1. Ca2Ni4ZnP3 (P-4m2), neutral Ca vacancy, 30-atom cell: r2SCAN DOS within ~0.4 eV of EF 0.511 states/eV per atom
2. Y4AuGaO (P2_1/m), neutral vacant Au site, 28-atom supercell: r2SCAN DOS within ~0.4 eV of EF 0.476 states/eV per atom
3. TaNbC2 (R-3m), N substituting for C (next to 6 Ta), 6.25% N: TPSS DOS within ~0.4 eV of EF 0.330 states/eV per atom
4. BaRh2In9 (P6/mmm), Ge substituting for In (10-fold site), 1 out of 18: HISS DOS within ~0.4 eV of EF 0.236 states/eV per atom
5. hcp Ru (P6_3/mmc): r2SCAN+SOC DOS within ~0.4 eV of EF 0.780 states/eV per atom
6. SrCuGaSi2 (I-4m2): r2SCAN DOS within ~0.4 eV of EF 0.186 states/eV per atom
7. B1 TiC, Nb substituting for Ti, 1 out of 27: PBEsol DOS within ~0.4 eV of EF 0.167 states/eV per atom
8. Ti2NiAl (P4/mmm): HSE06 DOS within ~0.4 eV of EF 0.754 states/eV per atom
9. Si3GeSn2 (P3m1), neutral vacant Si site (site 6 of 6), 36-atom supercell: r2SCAN (remark: doubtful: a label or description may not fit the structure that was computed) DOS within ~0.4 eV of EF 0.208 states/eV per atom
10. Y5Te (P4/mmm): OFR2 DOS within ~0.4 eV of EF 1.335 states/eV per atom
11. La4YSe5 (I4/mmm), Te substituting for Se (next to 6 La), 1 out of 25: PBEsol DOS within ~0.4 eV of EF 0.579 states/eV per atom
12. VCl2I (Amm2), Hf substituting for vanadium, 1 out of 8: r2SCAN+rVV10 (remark: doubtful: the average over energy may be far from the value at the Fermi level itself, and can even change the other way) DOS within ~0.4 eV of EF 0.332 states/eV per atom
13. FeCoSi (Pnma), Ir substituting for Co, 25% Ir: MVS DOS within ~0.4 eV of EF 0.749 states/eV per atom, spin polarization P close to the Fermi level -57.53 %, net spin magnetization integrated over the cell 11.91 μB, largest on-site spin moment 2.702 μB
14. LaGaBi2 (P6/mmm): HSE06 DOS within ~0.4 eV of EF 0.230 states/eV per atom
15. Mg6BiSbN (F-43m): LDA DOS within ~0.4 eV of EF 0.383 states/eV per atom
16. PdPt2AgO6 (Cmmm): r2SCAN DOS within ~0.4 eV of EF 0.343 states/eV per atom, excess enthalpy over a mechanical mixture of Cmmm Pt3AgO6 and Cmmm Pd3AgO6 -28.02 meV/atom
17. inverse spinel Co2TiO4 (Imma), Ta substituting for Ti, 1 out of 4: PBEsol (remark: not the ground state) DOS within ~0.4 eV of EF 0.651 states/eV per atom, spin polarization P close to the Fermi level -68.47 %, net spin magnetization integrated over the cell 22.95 μB, largest on-site spin moment 2.455 μB
18. Ga6N5As (Cm), neutral interstitial O, 24-atom supercell: PBEsol DOS within ~0.4 eV of EF 0.036 states/eV per atom
19. Co3Si (P6_3/mmc), Rh substituting for Co, 1 out of 18: BLYP DOS within ~0.4 eV of EF 1.260 states/eV per atom
20. Sc4NiCu2Ga (R-3m), neutral Ga vacancy, 32-atom cell: PBEsol DOS within ~0.4 eV of EF 0.759 states/eV per atom
21. Al (Fm-3m): r2SCAN DOS within ~0.4 eV of EF 0.356 states/eV per atom
22. SrPtIn2 (P2_1/m): PBEsol DOS within ~0.4 eV of EF 0.425 states/eV per atom
23. TiNbCAs (P-3m1): OFR2 DOS within ~0.4 eV of EF 0.291 states/eV per atom
24. Pt3In8Ga (Pm-3m), neutral In on the Pt site, 24-atom supercell: HSE06 DOS within ~0.4 eV of EF 0.266 states/eV per atom
25. Ti4N2PSb (P-6m2), Se substituting for P, 1 out of 4: v2-sregTM DOS within ~0.4 eV of EF 0.520 states/eV per atom
26. Ir5In3 (Cmmm), neutral Ir vacancy (site 1 of 3), 32-atom cell: HSE06 DOS within ~0.4 eV of EF 0.469 states/eV per atom
27. Ca3TaNb3N8 (R-3m), neutral Ta on the Nb site, 30-atom supercell: HSEsol DOS within ~0.4 eV of EF 0.197 states/eV per atom
28. Mg7Sc (Fm-3m), Hf substituting for Sc, 1 out of 8: optPBE-vdW DOS within ~0.4 eV of EF 0.743 states/eV per atom
29. Zr3Ni2PdAl3 (P-62m): r2SCAN DOS within ~0.4 eV of EF 0.497 states/eV per atom
30. RuWO5 (Amm2), P substituting for O (next to 2 Ru and 1 W), 1 out of 20: PBEsol DOS within ~0.4 eV of EF 0.257 states/eV per atom
31. WMo3Cu2Al10 (Cmmm), neutral W-on-Mo antisite (next to 12 Al), 32-atom cell: r2SCAN+SOC DOS within ~0.4 eV of EF 0.129 states/eV per atom
32. Mn3Si (Fm-3m), Cu substituting for Si, 1 out of 8: PBEsol (remark: doubtful) DOS within ~0.4 eV of EF 1.002 states/eV per atom, spin polarization P close to the Fermi level 65.59 %, net spin magnetization integrated over the cell 5.767 μB, largest on-site spin moment 2.275 μB